Simulation summary

W2Co (100) (I4/mcm, tetragonal), 11.8 Å film | DFT-r2SCAN | surface energy 3.69 J m-2
RbLi2BiCl6 (11-20) (R-3, rhombohedral), 13.1 Å film | HISS (remark: doubtful: it includes the strain energy of another functional's geometry) | surface energy 0.16 J m-2
L11 PtCu, Sn-for-Pt substitution, 12.5% Sn | MS-B86bl | electronic density of states near the Fermi level (within about 0.4 eV) 0.380 states/eV per atom
Y2Cu2Ga (Immm) | BEEF-vdW | electronic density of states near the Fermi level (within about 0.2 eV) 0.806 states/eV per atom
La2Zn6Ge3 (10-10) (P-62m, hexagonal), 6.6 Å film | r2SCAN+SOC (remark: doubtful) | electronic density of states near the Fermi level (within about 0.2 eV) 0.392 states/eV per atom
ordered Hf0.25Zr0.5Ti0.25S2 (Pm, monoclinic), free-standing 2D crystal, 2 layers | r2SCAN+D3(BJ) | conduction band minimum below the vacuum level 5.63 eV
MnB2TiO6 (R-3), neutral Li interstitial, 40-atom cell | r2SCAN+rVV10 | theoretical widest band gap in the vicinity of the Fermi level 1.338 eV
YPt4Ge (001) (Pmma, orthorhombic), 6.8 Å film | r2SCAN+SOC (remark: doubtful) | electronic density of states near the Fermi level (within about 0.2 eV) 0.421 states/eV per atom
La3Ru2Sn7 (P2/m), neutral La interstitial, 24-atom cell | DFT-HSE06 | electronic density of states near the Fermi level (within about 0.4 eV) 0.432 states/eV per atom
GdV4Mn3O12 (Im-3, cubic), Ni-for-Mn substitution, 1 in 6 | DFT-HSE06 (remark: doubtful: the cell isn't fully relaxed) | substitution energy E_sub 2.39 eV
TaSn2 (100) (Fddd, orthorhombic), 7.0 Å film | DFT-PBEsol | surface energy 1.56 J m-2
HfVS2Se2, neutral Se vacancy in a sheet, 36-atom cell | DFT (LDA) | electronic density of states near the Fermi level (within about 0.4 eV) 0.469 states/eV per atom | electron spin polarization in an energy window around E_F 33.71 % | total spin magnetic moment of the cell 6.303 μB | highest spin magnetic moment among all atomic sites 1.279 μB